Relaxed structures from a DFT study of the reaction Ge* + 2 AlCl3(g) → [2 Al in Ge's place, with 2 Cl adsorbed]* + GeCl4(g) at a top Ge atom (originally bonded to 5 O) on bare rutile GeO2(110)

They can include metastable forms and reference structures, such as a clean host or a free molecule. Learned potentials proposed many of the starting structures, and made any amorphous part.

A slab (Al2Cl2Ge63O128), relaxed in r2SCAN+rVV10 with the first 96 atoms held:
195
Lattice="13.0533 0 0 -5.9274 10.9367 0 0 0 32.5" pbc="T T F"
O 6.525 0 6
O 9.047 1.367 6
O 11.57 2.734 6
O 1.039 4.101 6
O 3.561 5.469 6
O 6.084 6.836 6
O 8.606 8.203 6
O -1.925 9.57 6
Ge 7.786 0.684 7.066
Ge 10.309 2.051 7.066
Ge -0.222 3.418 7.066
Ge 2.3 4.785 7.066
Ge 4.822 6.152 7.066
Ge 7.345 7.519 7.066
Ge -3.186 8.886 7.066
Ge -0.664 10.253 7.066
O 11.24 0.332 7.162
O 4.332 1.034 7.163
O 0.709 1.699 7.162
O 6.855 2.402 7.163
O 3.231 3.066 7.162
O 9.377 3.769 7.163
O 5.753 4.434 7.162
O -1.154 5.136 7.163
O 8.276 5.801 7.162
O 1.369 6.503 7.163
O -2.255 7.168 7.162
O 3.891 7.87 7.163
O 0.267 8.535 7.162
O 6.414 9.237 7.163
O 2.79 9.902 7.162
O -4.117 10.604 7.163
Ge 13.052 0 7.459
Ge 2.521 1.367 7.459
Ge 5.043 2.734 7.459
Ge 7.566 4.101 7.459
Ge 10.088 5.468 7.459
Ge -0.443 6.835 7.459
Ge 2.079 8.203 7.459
Ge 4.602 9.57 7.459
O 6.525 0 8.44
O 9.047 1.367 8.44
O 11.569 2.734 8.44
O 1.038 4.101 8.44
O 3.561 5.468 8.44
O 6.083 6.835 8.44
O 8.606 8.202 8.44
O -1.925 9.569 8.44
O 13.051 0 9.256
O 2.52 1.367 9.256
O 5.043 2.734 9.256
O 7.565 4.101 9.256
O 10.087 5.468 9.256
O -0.444 6.836 9.256
O 2.079 8.203 9.256
O 4.601 9.57 9.256
Ge 6.524 0 10.282
Ge 9.046 1.367 10.282
Ge 11.569 2.734 10.282
Ge 1.038 4.101 10.282
Ge 3.56 5.468 10.282
Ge 6.083 6.835 10.282
Ge 8.605 8.202 10.282
Ge -1.926 9.569 10.282
O 4.682 0.388 10.39
O 10.889 0.978 10.391
O 7.204 1.756 10.39
O 0.358 2.345 10.391
O 9.727 3.123 10.39
O 2.88 3.713 10.391
O -0.804 4.49 10.39
O 5.403 5.08 10.391
O 1.718 5.857 10.39
O 7.925 6.447 10.391
O 4.241 7.224 10.39
O -2.606 7.814 10.391
O 6.763 8.591 10.39
O -0.083 9.181 10.391
O -3.768 9.958 10.39
O 2.439 10.548 10.391
Ge 1.259 0.683 10.512
Ge 3.781 2.051 10.512
Ge 6.304 3.418 10.512
Ge 8.826 4.785 10.512
Ge -1.705 6.152 10.512
Ge 0.818 7.519 10.512
Ge 3.34 8.886 10.512
Ge 5.862 10.253 10.512
O 13.051 0 11.677
O 2.52 1.367 11.677
O 5.043 2.734 11.677
O 7.565 4.101 11.677
O 10.087 5.468 11.677
O -0.444 6.835 11.677
O 2.079 8.202 11.677
O 4.601 9.569 11.677
O 6.079 6.841 12.234
O 9.05 1.358 12.251
O -1.481 2.734 12.256
O 1.04 4.101 12.254
O 3.568 5.48 12.253
O 8.599 8.196 12.258
O -1.929 9.565 12.255
O 0.602 10.928 12.251
Ge 7.782 0.69 13.422
Ge 10.305 2.057 13.419
Ge -0.22 3.418 13.423
Ge 2.311 4.782 13.412
Ge 4.846 6.153 13.435
Ge 7.331 7.503 13.436
Ge -3.197 8.88 13.422
Ge -0.671 10.257 13.415
O 11.209 0.389 13.538
O 4.359 0.978 13.531
O 0.68 1.756 13.543
O 6.885 2.343 13.535
O 3.201 3.118 13.536
O 9.41 3.713 13.536
O 5.725 4.479 13.536
O -1.122 5.08 13.541
O 8.252 5.849 13.538
O 1.395 6.448 13.528
O -2.283 7.22 13.543
O 0.237 8.588 13.535
O 6.443 9.191 13.529
O -4.088 10.551 13.54
Ge 0.002 0.001 13.648
Ge 2.522 1.367 13.649
Ge -0.448 6.831 13.646
O 3.911 7.826 13.554
Ge 2.069 8.195 13.59
Ge 4.614 9.573 13.596
O 2.762 9.951 13.56
Ge 5.044 2.732 13.65
Ge 7.565 4.101 13.658
Ge 10.086 5.466 13.653
O 6.51 0.002 14.668
O 9.05 1.378 14.67
O 11.573 2.728 14.682
O 1.041 4.112 14.678
O 3.555 5.463 14.664
O 6.086 6.835 14.659
O 8.601 8.21 14.679
O -1.922 9.563 14.677
O 0.001 0.006 15.497
O 2.522 1.363 15.492
O 5.042 2.719 15.491
O 7.567 4.093 15.496
O -2.953 5.462 15.495
O -0.436 6.834 15.497
O 2.038 8.167 15.466
O 4.648 9.576 15.467
Ge 6.537 0 16.47
Ge 9.047 1.36 16.475
Ge 11.568 2.723 16.481
Ge 1.041 4.112 16.475
Ge 3.593 5.468 16.464
Al 6.089 6.826 16.463
Ge 8.572 8.197 16.484
Ge -1.928 9.557 16.474
Ge 3.372 8.823 16.559
O 2.435 10.556 16.605
O 4.256 7.179 16.678
O 4.718 0.305 16.771
O 10.856 0.987 16.781
O 7.25 1.673 16.798
O 0.325 2.4 16.772
O 9.772 3.05 16.779
O 2.837 3.779 16.766
O -0.763 4.438 16.774
O 5.357 5.14 16.78
O 1.765 5.833 16.793
O 7.902 6.523 16.762
O -2.628 7.872 16.773
O 6.765 8.549 16.785
O -0.078 9.222 16.78
O -3.743 9.897 16.774
Ge 1.263 0.682 16.874
Ge 3.783 2.045 16.861
Ge 6.278 3.46 16.88
Ge 8.807 4.835 16.871
Ge -1.708 6.152 16.874
Ge 0.799 7.506 16.852
Ge 5.912 10.229 16.856
O 2.523 1.365 17.935
O 5.042 2.711 17.932
O 7.569 4.106 17.933
O -2.951 5.459 17.943
O 2.183 8.287 17.915
O 4.473 9.51 17.915
O 13.038 0.011 17.956
O -0.427 6.843 17.95
Al 3.212 9.121 19.204
Cl 2.25 10.917 19.782
Cl 3.923 7.774 20.623

A slab (Al2Cl2Ge63O128), relaxed in r2SCAN+rVV10 with the first 96 atoms held:
195
Lattice="13.0533 0 0 -5.9274 10.9367 0 0 0 32.5" pbc="T T F"
O 6.525 0 6
O 9.047 1.367 6
O 11.57 2.734 6
O 1.039 4.101 6
O 3.561 5.469 6
O 6.084 6.836 6
O 8.606 8.203 6
O -1.925 9.57 6
Ge 7.786 0.684 7.066
Ge 10.309 2.051 7.066
Ge -0.222 3.418 7.066
Ge 2.3 4.785 7.066
Ge 4.822 6.152 7.066
Ge 7.345 7.519 7.066
Ge -3.186 8.886 7.066
Ge -0.664 10.253 7.066
O 11.24 0.332 7.162
O 4.332 1.034 7.163
O 0.709 1.699 7.162
O 6.855 2.402 7.163
O 3.231 3.066 7.162
O 9.377 3.769 7.163
O 5.753 4.434 7.162
O -1.154 5.136 7.163
O 8.276 5.801 7.162
O 1.369 6.503 7.163
O -2.255 7.168 7.162
O 3.891 7.87 7.163
O 0.267 8.535 7.162
O 6.414 9.237 7.163
O 2.79 9.902 7.162
O -4.117 10.604 7.163
Ge 13.052 0 7.459
Ge 2.521 1.367 7.459
Ge 5.043 2.734 7.459
Ge 7.566 4.101 7.459
Ge 10.088 5.468 7.459
Ge -0.443 6.835 7.459
Ge 2.079 8.203 7.459
Ge 4.602 9.57 7.459
O 6.525 0 8.44
O 9.047 1.367 8.44
O 11.569 2.734 8.44
O 1.038 4.101 8.44
O 3.561 5.468 8.44
O 6.083 6.835 8.44
O 8.606 8.202 8.44
O -1.925 9.569 8.44
O 13.051 0 9.256
O 2.52 1.367 9.256
O 5.043 2.734 9.256
O 7.565 4.101 9.256
O 10.087 5.468 9.256
O -0.444 6.836 9.256
O 2.079 8.203 9.256
O 4.601 9.57 9.256
Ge 6.524 0 10.282
Ge 9.046 1.367 10.282
Ge 11.569 2.734 10.282
Ge 1.038 4.101 10.282
Ge 3.56 5.468 10.282
Ge 6.083 6.835 10.282
Ge 8.605 8.202 10.282
Ge -1.926 9.569 10.282
O 4.682 0.388 10.39
O 10.889 0.978 10.391
O 7.204 1.756 10.39
O 0.358 2.345 10.391
O 9.727 3.123 10.39
O 2.88 3.713 10.391
O -0.804 4.49 10.39
O 5.403 5.08 10.391
O 1.718 5.857 10.39
O 7.925 6.447 10.391
O 4.241 7.224 10.39
O -2.606 7.814 10.391
O 6.763 8.591 10.39
O -0.083 9.181 10.391
O -3.768 9.958 10.39
O 2.439 10.548 10.391
Ge 1.259 0.683 10.512
Ge 3.781 2.051 10.512
Ge 6.304 3.418 10.512
Ge 8.826 4.785 10.512
Ge -1.705 6.152 10.512
Ge 0.818 7.519 10.512
Ge 3.34 8.886 10.512
Ge 5.862 10.253 10.512
O 13.051 0 11.677
O 2.52 1.367 11.677
O 5.043 2.734 11.677
O 7.565 4.101 11.677
O 10.087 5.468 11.677
O -0.444 6.835 11.677
O 2.079 8.202 11.677
O 4.601 9.569 11.677
O 6.081 6.836 12.238
O -1.936 9.576 12.25
O 6.523 0.002 12.256
O 9.044 1.368 12.257
O -1.479 2.73 12.252
O 1.044 4.097 12.25
O 3.571 5.476 12.258
O 8.592 8.207 12.253
Ge 7.785 0.684 13.427
Ge 10.302 2.056 13.419
Ge -0.225 3.428 13.414
Ge 2.308 4.798 13.413
Ge 4.841 6.163 13.444
Ge 7.327 7.502 13.436
Ge -3.194 8.874 13.415
Ge -0.664 10.246 13.415
O 11.206 0.391 13.532
O 4.36 0.98 13.535
O 6.885 2.344 13.548
O 3.202 3.12 13.529
O 9.408 3.712 13.54
O 5.725 4.481 13.542
O -1.123 5.081 13.534
O 8.251 5.848 13.534
O 1.396 6.45 13.537
O -2.284 7.221 13.531
O 3.913 7.822 13.545
O 0.236 8.59 13.532
O 6.439 9.192 13.536
O 2.757 9.961 13.544
Ge 2.53 1.375 13.588
O 0.682 1.752 13.552
Ge 5.047 2.738 13.648
Ge -0.444 6.837 13.646
O -4.093 10.561 13.558
Ge 7.11 10.933 13.59
Ge 7.565 4.104 13.66
Ge 10.086 5.469 13.65
Ge 2.077 8.203 13.653
Ge 4.597 9.566 13.655
O 6.515 0.003 14.682
O 9.055 1.362 14.686
O 11.568 2.736 14.671
O 1.042 4.106 14.666
O 3.557 5.457 14.679
O 6.082 6.843 14.67
O 8.606 8.196 14.664
O -1.918 9.564 14.663
O 13.006 0.004 15.463
O 2.55 1.403 15.465
O 5.032 2.725 15.497
O 7.566 4.101 15.499
O -2.951 5.469 15.491
O -0.449 6.838 15.489
O 2.063 8.209 15.494
O 4.602 9.578 15.5
Ge 6.527 0.012 16.481
Ge 9.049 1.36 16.488
Ge 11.558 2.737 16.467
Ge 1.042 4.11 16.46
Ge 3.589 5.484 16.483
Al 6.078 6.843 16.478
Ge 8.581 8.19 16.469
Ge -1.935 9.569 16.462
Ge 1.254 0.691 16.558
O -3.755 9.938 16.617
O 0.341 2.381 16.682
O 4.673 0.344 16.779
O 10.902 1.018 16.797
O 7.224 1.705 16.777
Ge 3.804 2.068 16.85
O 9.758 3.05 16.776
O 2.834 3.734 16.795
O -0.76 4.414 16.795
O 5.357 5.128 16.771
O 1.761 5.789 16.767
O 7.892 6.522 16.76
O 4.264 7.171 16.763
O -2.652 7.899 16.795
O 6.811 8.578 16.781
O -0.124 9.26 16.772
O 2.417 10.603 16.78
Ge 6.278 3.465 16.884
Ge 8.794 4.842 16.871
Ge -1.711 6.158 16.87
Ge 0.819 7.523 16.861
Ge 3.357 8.836 16.884
Ge 5.86 10.201 16.855
O 0.132 0.063 17.915
O 2.409 1.292 17.908
O 7.562 4.109 17.943
O -2.958 5.457 17.932
O -0.442 6.839 17.924
O 2.061 8.213 17.943
O 5.027 2.712 17.957
O 4.615 9.573 17.956
Al 1.359 0.515 19.216
Cl -3.602 9.702 19.894
Cl 0.589 1.946 20.522
